r2SCAN predicts that Pt1 Ru3 V2 (I4_1/amd, no. 141) has a permittivity at 633 nm (ε1) of -6.0 and a permittivity at 633 nm (ε2) of 42.